Calculations on the (001) Co2Cu2Al surface in I4/mmm (21.3 Å thick film) with HSE (remark: doubtful) yield a work function φ of 4.3 eV.
Calculations on the (100) HfTaSi surface in P4/nmm (11.3 Å thick film) with HISS yield a work function φ of 4.3 eV.
With r²SCAN, we obtain for a (001)-oriented film of MgV5Ru6 (t_film ≈ 13 Å, surface ∥ parent {110}_cubic, outermost Ru → Ni) (remark: doubtful) a work function φ of 4.2 eV.
Calculations on the (10-11) IrCo surface in P-3m1 (8.8 Å thick film) with GGA-PBEsol yield a work function φ of 4.8 eV.
Calculations on a freestanding sheet of ordered PdTeSe0.5S0.5 in P3m1 (2-layer) with rVV10 (remark: doubtful) yield a work function φ of 6.1 eV.
With HSE, we obtain for the (100) Mg7Sn surface in I4/mmm (4.5 Å thick film) a work function φ of 3.7 eV.
With GGA-PBEsol, we obtain for Ge substituting for Sb in a sheet of Bi2Sb2Ga2Te9 (1 in 4) a work function φ of 4.9 eV.
Calculations on the (001) surface of Y5AuTe4 in I4/m (6.1 Å film) with GGA-PBEsol yield a work function φ of 3.4 eV.